Computed values

(100)-oriented MnRuScSi2 surface (I-4m2, #119), slab thickness = 7.7 Å; hybrid DFT (HSE06); average DOS within approximately ±0.2 eV of the Fermi level: 0.348 states/eV per atom; near-E_F spin polarization: 23.12 %; maximum atom-resolved spin moment: 4.011 Bohr magnetons
Ni2SiSr (Pmmn, #59); SG4; average DOS within approximately ±0.2 eV of the Fermi level: 0.409 states/eV per atom
V3Ga2, (100) film, about 10 Å thick, with Al for the outermost Ga; DFT (PBEsol); average DOS within approximately ±0.2 eV of the Fermi level: 0.911 states/eV per atom; near-E_F spin polarization: -5.67 %; maximum atom-resolved spin moment: 0.110 Bohr magnetons
PdS (P6_3/mmc, #194); DFT (r2SCAN); average DOS within approximately ±0.2 eV of the Fermi level: 0.488 states/eV per atom; Fermi velocity averaged over the Fermi surface: 3.618 10⁵ m/s
(010)-oriented Fe2NiPdPt2 surface (Cm, #8), slab thickness = 7.6 Å; DFT (r2SCAN); average DOS within approximately ±0.2 eV of the Fermi level: 0.724 states/eV per atom; near-E_F spin polarization: -68.45 %; maximum atom-resolved spin moment: 3.515 Bohr magnetons
(010)-oriented Ge4ScZr surface (Amm2, #38), slab thickness = 7.6 Å; DFT (r2SCAN); average DOS within approximately ±0.2 eV of the Fermi level: 0.657 states/eV per atom
Cu2Al (Cmcm), (001) surface, 8.5 Å film; DFT (PBEsol); average DOS within approximately ±0.2 eV of the Fermi level: 0.374 states/eV per atom
Au5Ag4Ge (P4/mmm), (101) surface, 5.7 Å film; MS-B86bl; average DOS within approximately ±0.2 eV of the Fermi level: 0.273 states/eV per atom
(11-20)-oriented BaS3Sc2 surface (P-3m1, #164), slab thickness = 5.7 Å; hybrid DFT (HSE06); average DOS within approximately ±0.2 eV of the Fermi level: 0.353 states/eV per atom
CuNi, (001)-oriented slab, approximately 12 Å thick, with Ag on the outermost Cu sites; DFT (LDA); average DOS within approximately ±0.2 eV of the Fermi level: 1.435 states/eV per atom; near-E_F spin polarization: -37.26 %; maximum atom-resolved spin moment: 0.326 Bohr magnetons
(110)-oriented NpSe surface (Fm-3m, #225), slab thickness = 10.1 Å; DFT (r2SCAN); average DOS within approximately ±0.2 eV of the Fermi level: 0.798 states/eV per atom; near-E_F spin polarization: 43.10 %; maximum atom-resolved spin moment: 4.243 Bohr magnetons
(100)-oriented AsCu2SbSr surface (P4/nmm, #129), slab thickness = 8.8 Å; HSEsol (remark: doubtful); average DOS within approximately ±0.2 eV of the Fermi level: 0.385 states/eV per atom
(001)-oriented AuLa2 surface (Pnma, #62), slab thickness = 4.7 Å; r2SCAN+SOC; average DOS within approximately ±0.2 eV of the Fermi level: 1.532 states/eV per atom
Au4CaSc, (110)-oriented slab, approximately 10 Å thick, with Cu on the outermost Au sites; HISS; average DOS within approximately ±0.2 eV of the Fermi level: 0.465 states/eV per atom
Ca3Zn4 (Immm); r2SCAN+rVV10; average DOS within approximately ±0.2 eV of the Fermi level: 0.700 states/eV per atom
(010)-oriented La2SiZn surface (P2_1/m, #11), slab thickness = 4.1 Å; vdW-DF3-opt1; average DOS within approximately ±0.2 eV of the Fermi level: 1.016 states/eV per atom
(110)-oriented AgAl3Cu surface (I4mm, #107), slab thickness = 7.9 Å; PBEsol+D3(BJ); average DOS within approximately ±0.2 eV of the Fermi level: 0.457 states/eV per atom
In2GaAs2Sb (P-3m1); hybrid DFT (HSE06); average DOS within approximately ±0.2 eV of the Fermi level: 0.369 states/eV per atom
Mg5Zn4 (I4/mmm), (100) surface, 4.4 Å film; BEEF-vdW; average DOS within approximately ±0.2 eV of the Fermi level: 0.497 states/eV per atom
InGaTe (P3m1); hybrid DFT (HSE06); average DOS within approximately ±0.2 eV of the Fermi level: 0.280 states/eV per atom; Fermi velocity averaged over the Fermi surface: 8.469 10⁵ m/s
BaCaZn (P4/nmm, #129); DFT (PBEsol); average DOS within approximately ±0.2 eV of the Fermi level: 0.912 states/eV per atom
(11-20)-oriented AlNV2 surface (R-3m, #166), slab thickness = 8.6 Å; hybrid DFT (HSE06); average DOS within approximately ±0.2 eV of the Fermi level: 0.494 states/eV per atom
(11-20)-oriented CHfNTa surface (P3m1, #156), slab thickness = 4.6 Å; hybrid DFT (HSE06); average DOS within approximately ±0.2 eV of the Fermi level: 0.576 states/eV per atom
(111)-oriented δ-H2Ti surface (Fm-3m, #225), slab thickness = 12.6 Å; DFT (LDA) (remark: doubtful: the average over energy may be far from the value at the Fermi level itself, and can even change the other way); average DOS within approximately ±0.2 eV of the Fermi level: 0.723 states/eV per atom